Computed values

Ca3BN3 (P4/mmm) by HSE06 -> calculated VBM–CBM gap 1.42 eV
CaIn2Ga2 (P-3m1) by HSE06 -> electronic density of states near the Fermi level (within about 0.2 eV) 0.301 states/eV per atom
HfNiBi (F-43m) by PBEsol -> electronic density of states near the Fermi level (within about 0.2 eV) 0.592 states/eV per atom, average Fermi velocity 4.900 10⁵ m/s
Y2NS (R3m) by PET-OMat-S (machine-learned potential) -> volume per atom 18.0 Å^3/atom
BaNiSn3 (I4mm), (001)-plane biaxial strain: +2%, cell clamped out of plane by r2SCAN -> electronic density of states near the Fermi level (within about 0.2 eV) 0.393 states/eV per atom, energy difference ΔE with respect to the unstrained lattice 9.187 meV/atom, mean in-plane stress (negative in compression) 2.649 GPa
MgZnHgO3 (P2/m) by SevenNet-l3i5+D3(BJ) (machine-learned potential) -> volume per atom 12.1 Å^3/atom
1T-zirconium ditelluride (P-3m1), +3% uniaxial strain parallel to [11-20] by rVV10 -> electronic density of states near the Fermi level (within about 0.2 eV) 0.299 states/eV per atom, average Fermi velocity 3.915 10⁵ m/s, energy difference ΔE with respect to the unstrained lattice 5.039 meV/atom, tension-positive uniaxial stress 1.738 GPa
A15 Ta3Pt by MACE-MPA-0 (machine-learned potential) -> B0 305 GPa
In2Ga5N7 (R3m) by LDA -> calculated direct band gap 0.415 eV
TaRuCu4 (F-43m) by MACE-MPA-0 (machine-learned potential) -> volume per atom 12.7 Å^3/atom
Mg3BeAs2O (P4/mmm) by HSE06 -> E_form -0.79 eV per atom
Sr2IrRuFe2Sn4 (C222) by r2SCAN (remark: doubtful) -> E_form -0.21 eV per atom
ordered BeCd0.5Hg0.5Te2 (I-4) by PET-OMat-S+D3(BJ) (machine-learned potential) -> volume per atom 27.4 Å^3/atom
KCuGaBO4 (I-4) by r2SCAN -> E_form -1.75 eV per atom
TiSi4C5 (I-4) by r2SCAN -> mass density 3.363 g/cm3, ⟨dNN⟩ 1.902 Å, cell length a 6.996 Å, cell length c 4.445 Å, Ti-site bond length averaged over the 4 nearest neighbours 2.031 Å
TiFeCoSi (F-43m), -0.75% biaxial strain in the (001) plane by LAK -> electronic density of states near the Fermi level (within about 0.2 eV) 0.407 states/eV per atom, average Fermi velocity 2.803 10⁵ m/s, electron spin polarization in an energy window around EF 98.09 %, maximum spin magnetic moment on a single atom 0.864 Bohr magnetons, energy difference ΔE with respect to the unstrained lattice 1.191 meV/atom, mean in-plane stress (negative in compression) -2.121 GPa
RhIr2 (P-3m1) by PBEsol -> ρph(300 K) in the ab plane 4.603 uOhm cm, phonon-limited resistivity along the c axis at 300 K 5.093 uOhm cm, λep 0.366, electronic mean free path at T = 300 K 9.005 nm
Hf2TiRh9 (P-3m1) by PBEsol -> min. optical phonon freq. at Γ (imag. as negative) 91.36 1/cm
Sc2SeS2 (Pm) by PBEsol -> electron effective mass 0.69 m₀
Rb2BaPtO4 (I-4m2), on the lattice of K2BaPtO4 by PBEsol (remark: without LO-TO splitting) -> highest-frequency Γ mode without LO–TO splitting 738 1/cm
LuNiF6 (R-3) by PBEsol -> mass density 5.161 g/cm3, ⟨dNN⟩ 1.896 Å, cell length a 5.302 Å, cell length c 13.78 Å, Ni-site bond length averaged over the 6 nearest neighbours 1.864 Å
Mn2CoIn (F-43m) by r2SCAN (remark: not the ground state) -> calculated VBM–CBM gap 0.00 eV
Fr2LuAgBr6 (Fm-3m), +1.5% [110] uniaxial strain, lateral dimensions fixed by HSE06 -> calculated VBM–CBM gap 4.22 eV
PbCdSn2Sb4 (I-4) by r2SCAN+SOC -> volume per atom 38.0 Å^3/atom